Simulation summary

Sc2O (space group P63mc) was studied in TASK, where its DOS near EF (about ±0.2 eV) equals 0.823 states/eV per atom.
MgCuZnCdSe4 (space group I-4) (at 2 GPa) was studied in DFT (LDA), where its DOS near EF (about ±0.2 eV) equals 0.555 states/eV per atom.
Within SOGGA11, hexagonal V4LiCuC2 (space group P-6m2) (keeping the V4AuCuC2 lattice) is found to have a DOS near EF (about ±0.2 eV) of 0.905 states/eV per atom.
A15 V3Ir (space group Pm-3n) (+3% uniaxial strain along [001], other dimensions held) was studied in DFT (r2SCAN), where its DOS near EF (about ±0.2 eV) equals 0.534 states/eV per atom, its E(ε) − E(0) equals 17.24 meV/atom and its uniaxial stress σ (positive in tension) equals 13.15 GPa.
orthorhombic V (space group Fddd) was studied in OFR2, where its DOS near EF (about ±0.2 eV) equals 1.300 states/eV per atom and its average Fermi velocity equals 3.862 10⁵ m/s.
trigonal MoGeC2 (space group P3m1) was studied in MS1, where its DOS near EF (about ±0.2 eV) equals 0.422 states/eV per atom.
Within DFT (r2SCAN), trigonal Sn2PbSi (space group P3m1) (keeping the Sn2GeSi lattice) is found to have a DOS near EF (about ±0.2 eV) of 0.154 states/eV per atom.
Within DFT (r2SCAN), cubic LuRu2 (space group Fd-3m) is found to have a DOS near EF (about ±0.2 eV) of 1.051 states/eV per atom, an isotropically averaged Drude plasma energy of 3.945 eV and a product of resistivity and electron mean free path, averaged over directions of 12.33 10⁻¹⁶ Ω m².